Simulation summary

Formula & Symmetry & Case & Method & Remark & Result \\
\hline
sapphire (aluminium oxide) & - & Na$_{\mathrm{Al}}$ defect, charge 0, spin 1, about C1 symmetry, nucleus: O with 4 Al at 1.87 to 2.04 Å, 2.17 Å from the atom with the most spin & PBEsol on HSE06 geometries & - & ¹⁷O Fermi contact term -17.6 MHz; ¹⁷O anisotropic hfi parameter (A∥ − a)/2 -21.8 MHz; C$_{Q}$(¹⁷O) -4.42 MHz; Voronoi atomic spin population ρ 0.271 electrons \\
bare rutile GeO$_{2}$(110) slab & - & etch step *GeBr2 + HBr(g) → *GeBr2-Br + H (on 1 O) (HBr splitting its H-Br bond; once the site has reacted with 2 HBr), 1.07 nm² cell & r²SCAN+rVV10 & not checked against measurements; other bonds change too; sensitive to the slab's thickness; the product isn't quite the equation's & backward activation energy E$_{a}$,b 0.34 eV \\
rupture of the Si–N bond of Si(NH$_{2}$)(OH)$_{2}$-N(SiH$_{3}$)$_{2}$ (a molecular model of silicon nitride) by the OH⁻ anion together with the N(CH$_{3}$)$_{4}$⁺ cation in water & - & 3 further explicit waters, etchant at 1 mol/L, its parts already together, associative path & ωB97M-V/SMD//B3LYP-D4 & this method missed its lab check & E$_{elec}$(RC) rel. to isolated reactants -91.7 kJ mol⁻¹; electronic energy change from the separated reactants to the first transition state (forming the Si-O bond) -36.2 kJ mol⁻¹; first-intermediate (adduct) electronic energy relative to the free reactants -81.5 kJ mol⁻¹; electronic energy of the second transition state (hydrogen transfer) with respect to the isolated reactants -47.1 kJ mol⁻¹; E$_{elec}$ rel. to isolated reactants (2nd intermediate, adduct) -80.2 kJ mol⁻¹; ΔE(TS3, H transfer) relative to isolated reactants -76.2 kJ mol⁻¹ \\
diamond-cubic Ge & Fd-3m & Nb on Ge's site, neutral, 1 unpaired electron, Nb relaxed off the site, like an interstitial beside a vacancy & r²SCAN + T-matrix and Boltzmann transport & this method missed its lab check; leaves out scattering by the defect's spin or reorientation; rough, as it's largely extrapolated to long waves; rough, as its electronic state depends on the k-points & lattice thermal conductivity at room temperature for a defect concentration of 1 × 10²¹ cm⁻³ 10.2 W m-1 K-1 \\
substitutional Ga on the Pd site in amorphous Pd$_{80}$Si$_{20}$ & - & mean over sites & PBEsol on r²SCAN geometries & not checked against measurements; a learned potential made the glass; only 1 site gave a value; sites were chosen for an easy hop of the host's atom & defect-pair binding energy with a neighbouring V_Pd (positive: attractive, negative: repulsive) -0.07 eV \\
cubic RhAl (rhodium aluminide) & Pm$\bar{3}$m, #221 & vacancy-assisted tantalum migration, on Rh's site, paired with a vacancy of Rh & RPBE on r²SCAN geometries & not checked against measurements & impurity–vacancy binding energy (positive if attractive) 0.13 eV \\
Ni(Me-amd)2 adsorbed on Ni/Si-terminated NiSi(111) precovered with 2.6 N(CH3)2 per nm² & - & 1.54 nm² cell, Me-amd: N,N'-dimethylacetamidinate & rev-vdW-DF2 & the surface itself rearranges; a bond is so stretched that an adsorbate may be little more than its pieces; the layer rearranges into a higher form than its reference, and a lower one may exist & shortest interfacial Ni–Si bond, adsorbate Ni to surface Si 2.15 angstrom; shortest adsorbate-surface Ni-Ni bond length 2.54 angstrom; shortest interfacial N–Ni bond, adsorbate N to surface Ni 2.02 angstrom; shortest interfacial N–Si bond, adsorbate N to surface Si 1.87 angstrom; r$_{max}$(C–N), adsorbate-internal bonds 1.46 angstrom; d$_{max}$(C-C) within the adsorbate 1.51 angstrom \\
α-cristobalite SiO$_{2}$(101) at a single-silanol coverage of 4.9 groups/nm² & - & etch step (*O)SiF3 + H2O(g) + H2O(g) → *OH + H2O(g) + SiF3(OH)(g) (H2O breaking the last Si-O back bond, with a second H2O as the proton's relay; once the site has reacted with 2 HF), 1.63 nm² cell & rev-vdW-DF2//r²SCAN+rVV10 & not checked against measurements & ΔE$_{ads}$ of the co-adsorbed reactant pair (negative if favorable) -1.40 eV; energy of reaction for infinitely separated reactants and products 0.13 eV; ΔE$_{rxn}$ from isolated reactants to adsorbed products (before desorption) -0.96 eV; E(both gaseous products desorbed) − E(both adsorbed) 1.09 eV \\
glassy Hf$_{2}$Si$_{2}$O$_{5}$N$_{2}$ & - & reaction Hf-N + H2 → Hf-H + H-N of one molecule with one Hf-N bond, at one 2.41 Å bond picked as typical, with the attacked Hf bonded to 5 O and 3 N, and the leaving N to 2 Si and 2 Hf at angles of 90°, 97° and 129° to the bond & rev-vdW-DF2 on r²SCAN+rVV10 geometries & the same calculation in r2SCAN+rVV10 missed its lab check on reaction energies; a learned potential made the glass; other bonds change too; the search is unsure in glasses with a metal; the attacked bond doesn't fully break; the search may have missed a lower form; the product is barely a minimum & overall reaction energy from the free gas molecule and guest-free glass to the product (negative if downhill) 2.42 eV \\
gas-phase proton-transfer reaction GeH$_{4}$ + CH$_{3}$SH → GeH$_{3}$SCH$_{3}$ + H$_{2}$ & - & - & ωB97X-D3(BJ) & - & entropy change from separated reactants to the transition state on the singlet potential energy surface at 298 K and 1 bar -131.6 J/(mol K); ZPE(TS) − ΣZPE(isolated reactants) for the singlet path -4.1 kJ mol⁻¹ \\
amorphous indium gallium zinc oxide with an atomic ratio of In:Ga:Zn = 1:1:2 & - & O atom (bonded to 2 Ga and 1 Zn at 1.85 to 2.06 Å), defect-free, quenched sample 7 & HSE06 on r²SCAN geometries & such values missed their lab check; a learned potential made the glass & ¹⁷O quadrupolar coupling constant C_Q 4.50 MHz \\
amorphous Ga-Zn mixed oxide with a molar Ga-to-Zn ratio of 1:2 & - & O atom (neighbours Ga at 1.84 Å (which has 4 O), Ga at 1.89 Å (4 O), Ga at 1.90 Å (4 O)), defect-free, quenched sample 2, 1 eV broadening, energy scale calibrated to ZnO's measured peak & r²SCAN with a full core hole & such values missed their lab check; a learned potential made the glass & photon energy at which the O K-edge absorption cross section first reaches 0.25 Mb 533.19 eV; center of gravity of the O K-edge absorption from 528 to 548 eV 538.77 eV; 1st peak energy in O K-XANES (of 2 peaks) 535.2 eV; energy position of oxygen K-edge XANES peak 2 of 2 537.7 eV \\
tetragonal NbAl$_{3}$ (niobium trialuminide) & I4/mmm, #139 & Si$_{\mathrm{Al}}$ defect, the lowest of the inequivalent sites & PBEsol on r²SCAN geometries & not checked against measurements & solution energy of Si relative to bulk Si and bulk Al 0.04 eV \\
amorphous indium gallium zinc oxide with an atomic ratio of In:Ga:Zn = 4:1:1 & - & In atom (bonded to 6 O; 2.75 Å from the defect) at interstitial H (charge -1; as a hydroxyl; nearest metals In at 2.5 Å, In at 2.7 Å, In at 2.8 Å, In at 3.2 Å and In at 3.3 Å) & LAK on r²SCAN geometries & such values missed their lab check, which had only other elements; a learned potential made the glass; metals trap two of the electrons, and in HSE06 such forms are almost never as stable as charge +1; includes a lasting rearrangement of the glass & ¹¹⁵In nuclear quadrupole coupling constant (C_Q) 214 MHz \\
β-Ga2O3 & C2/m & Al on Ga's site next to Ca on Ga's site, charge +1, spin 1, on the Ga site with 6 O at a mean 2.00 Å and the Ga site with 6 O at a mean 2.00 Å, about C1 symmetry, nucleus: Ca with 6 O at 2.12 to 2.31 Å, part of the defect, 2.31 Å from the atom with the most spin & PBEsol on HSE06 geometries & - & Voronoi atomic spin population ρ -0.005 electrons \\
otherwise H-terminated Si(110) & - & reaction NH3(g) → NH2* + H* (dissociative adsorption) at two top atoms that face each other across a trough (bare Si and bare Si), 1.25 nm² cell & ωB97M-V//r²SCAN+rVV10 & r2SCAN+rVV10 missed its lab check on barriers & activation energy with respect to the adsorbed reactant 0.35 eV; E$_{TS}$ − E(separated reactants) -1.52 eV; ΔE‡_rev 1.35 eV \\
Si$_{3}$H$_{8}$* → SiH$_{3}$SiH$_{2}$* + SiH$_{3}$* on tetragonal MoSi$_{2}$(112) (Si-terminated) with 9.7 CO/nm² preadsorbed & - & 1.24 nm² cell & harmonic transition-state theory on rev-vdW-DF2 & this method missed its lab check on clean surfaces' barriers; the layer has a lower arrangement that the search missed; the surface itself rearranges; counts from the reactant's rearranged layer; may include a further rebuilding of the surface; only an estimate, as no saddle converged & decadic logarithm of the reactive sticking coefficient at 300 °C in the absence of blocking by the layer -23.9 \\
bare W(110) & - & C atom (in C2H6Al; bonded to 3 H and Al) of the adsorbed product of the step AlHMe2 → AlMe2* + H*, coverage 0.88 per nm² & RPBE ΔSCF on r²SCAN+rVV10 geometries & its lab check passed, but had no case like this; the product may have lower forms & C 1s core-level binding energy (CLBE, Fermi-level reference, aligned to one measured peak) 283.28 eV \\
Mn substituting for Si at the B20 CoSi(001)/Ti-terminated TiN(111) coincidence interface & - & one solute atom per 1.15 nm², matched at 6:15 surface cells, rotated by 0°, TiN strained by 1.5% and -2.4% & r²SCAN & not checked against measurements; an idealized interface, with no sites tried inside the TiN; r2SCAN probably overstates its magnetism; the host has moments that may be an artifact; the interface was relaxed in a higher electronic state; the conductor would break within itself first & bulk-to-surface segregation energy (substitutional in CoSi to the TiN fracture face, negative when the surface is preferred) 1.58 eV \\
a free-standing (-111) film of 6 cation layers cut from monoclinic (P21/c) ZrO2 & - & 2×1 cell, bare, doped with 1 Si for Zr per 89 Å² cell, dopants in the outermost cation layer & r²SCAN on r²SCAN+rVV10 geometries & not checked against measurements & silicon doping energy ΔE for film + SiO2 (α-cristobalite) → doped film + ZrO$_{2}$ (monoclinic) 0.917 eV per Si; doping-induced shift of the dopant-side vacuum level relative to the far-side vacuum level 0.40 eV \\
reaction OH* → H* + O* on Si-terminated tetragonal WSi$_{2}$(112) precovered with 14.5 O per nm² & - & 1.24 nm² cell & RPBE//rev-vdW-DF2 & the surface itself rearranges; the layer rearranges into a lower form than its reference; the layer rearranges into a higher form than its reference, and a lower one may exist; the layer has a lower arrangement that the search missed; may include a further rebuilding of the surface & activation energy of the reverse reaction from the separately adsorbed products 2.10 eV \\
[WO$_{2}$(C$_{4}$H$_{3}$O$_{5}$)(OH)]2- (solvent: water) & - & distorted octahedral, singlet, ligand bound by 1 alcohol O and 2 carboxyl O; ligand, in any protonation state: L-malate & ωB97M-V/SMD//B3LYP-D4 with no outer waters & - & HOMO energy level (E$_{HOMO}$) -9.624 eV; orbital energy of the possibly diffuse LUMO 0.963 eV; continuum solvation free energy ΔG$_{solv}$ -775.0 kJ mol⁻¹; electric dipole moment μ (centre-of-mass origin) 3.88 D \\
amorphous indium gallium zinc oxide with an atomic ratio of In:Ga:Zn = 2:3:1 & - & In atom (neighbours O at 2.04, 2.13, 2.18, 2.20, 2.33 and 2.63 Å; nearest metal Ga at 3.21 Å), defect-free, quenched sample 4 & HSE06 ΔSCF on r²SCAN geometries & not checked against measurements; a learned potential made the glass & In 3d core-level binding energy shift relative to the In average in the defect-free film 0.08 eV \\
amorphous indium gallium zinc oxide with an atomic ratio of In:Ga:Zn = 5:1:6 & - & O atom (bonded to 1 In, 1 Ga and 2 Zn; to 1 In, 1 Ga and 1 Zn without the defect; 2.50 Å from the defect) at an O vacancy (charge +2; the missing O was bonded to 4 Zn; nearest metals Zn at 2.0 Å, Zn at 2.1 Å, Zn at 2.1 Å, Zn at 2.3 Å and Ga at 3.3 Å) & HSE06 on r²SCAN geometries & such values missed their lab check; a learned potential made the glass & ¹⁷O quadrupolar coupling constant C_Q -2.62 MHz \\